With r2SCAN+rVV10, we obtain for the reaction HfCp(NMe2)3 → Hf(C5H5)(NMe2)2* + NMe2* (HfCp(NMe2)3 = (cyclopentadienyl)tris(dimethylamido)hafnium) at a full inhibitor layer of methanethiol (bound by MeSH → CH3S* + ½ H2; 6.1 per nm²), less one molecule per cell, on clean Cu(111) surface (surface cell area 1.48 nm²) (remark: an unconfirmed saddle; the inhibitors move aside, over an unknown barrier) a reacting Hf···N separation at the transition state of 4.17 Å, a reacting Hf···Cu separation at the transition state of 4.42 Å and a reacting N···Cu separation at the transition state of 2.54 Å.
Calculations on the reaction [C5H14NSi]* + HfCl4 → Cl* + [C5H14NSi]HfCl3* at a full inhibitor layer of (dimethylamino)trimethylsilane (bound by SiMe3(NMe2) → SiC5H14N* + ½ H2; 0.9 per nm²) on bare NiSi(010), in the setting Pnma, whose b is the shortest axis (1.13 nm² cell) with r2SCAN+rVV10 (remark: the slab has a lower form) yield a reacting Hf···N separation at the transition state of 2.88 Å, a reacting Hf···Cl separation at the transition state of 2.47 Å, a reacting Cl···Si separation at the transition state of 3.67 Å and a reacting N···Si separation at the transition state of 3.72 Å.
Calculations on the reaction HfCp(NMe2)3 → Hf(C5H5)(NMe2)2* + NMe2* (HfCp(NMe2)3 = (cyclopentadienyl)tris(dimethylamido)hafnium) at a full inhibitor layer of 1,3-dimethylimidazol-2-ylidene (bound by IMe → C5H7N2* + ½ H2; 3.8 per nm²), less one molecule per cell, on clean Ru(0001) surface (surface cell area 1.57 nm²) with r2SCAN+rVV10 yield a reacting Hf···N separation at the transition state of 3.10 Å and a reacting N···Ru separation at the transition state of 2.27 Å.
Calculations on the reaction Hf(NMe2)4 → Hf(NMe2)3* + NMe2* (Hf(NMe2)4 = tetrakis(dimethylamido)hafnium) at a full inhibitor layer of pyrrole (bound by pyrrole → C4H4N* + ½ H2; 4.7 per nm²), less one molecule per cell, on bare W(110) (1.48 nm² cell) with r2SCAN+rVV10 yield a reacting Hf···N separation at the transition state of 2.96 Å and a reacting N···W separation at the transition state of 2.29 Å.
With r2SCAN+rVV10, we obtain for the reaction [C2H2N3]* + Hf(NMe2)4 → NMe2* + [C2H2N3]Hf(NMe2)3 (Hf(NMe2)4 = tetrakis(dimethylamido)hafnium) at a full inhibitor layer of 1,2,4-triazole (bound by triazole + NH2* → C2H2N3* + NH3; 3.4 per nm²), less one molecule per cell, on a-Si3N4 with 4.3 NH2/nm² and 4.3 NH/nm² (surface cell area 1.16 nm²) (remark: one patch of a glass that a learned potential made; the slab has a lower form) a reacting Hf-N distance at the transition state (shorter of two) of 2.41 Å, a longer reacting Hf-N distance at the transition state of 2.55 Å, a reacting N-Si distance at the transition state (shorter of two) of 1.92 Å and a longer reacting N-Si distance at the transition state of 2.35 Å.
Calculations on the reaction [C6H4N3]* + Hf(NMe2)4 → NMe2* + [C6H4N3]Hf(NMe2)3 (Hf(NMe2)4 = tetrakis(dimethylamido)hafnium) at a full inhibitor layer of benzotriazole (bound by benzotriazole + OH* → C6H4N3* + H2O; 2.1 per nm²) on amorphous SiO2 with 4.1 OH per 100 Å² of surface (surface cell area 1.45 nm²) with r2SCAN+rVV10 (remark: an unconfirmed saddle; one patch of a glass that a learned potential made; the slab has a lower form) yield a reacting Hf-N distance at the transition state (shorter of two) of 2.49 Å, a longer reacting Hf-N distance at the transition state of 2.60 Å, a reacting N-Si distance at the transition state (shorter of two) of 1.84 Å and a longer reacting N-Si distance at the transition state of 2.51 Å.
With r2SCAN+rVV10, we obtain for the reaction Hf(NMe2)4 → Hf(NMe2)3* + NMe2* (Hf(NMe2)4 = tetrakis(dimethylamido)hafnium) at a full inhibitor layer of trimethoxy(propyl)silane (bound by Si(nPr)(OMe)3 → SiC5H13O2* + CH2O* + ½ H2; 2.0 per nm²) on clean Mo(110) surface (surface cell area 1.54 nm²) (remark: an unconfirmed saddle; the inhibitors move aside, over an unknown barrier) a reacting Hf···N separation at the transition state of 3.02 Å and a reacting N···Mo separation at the transition state of 2.28 Å.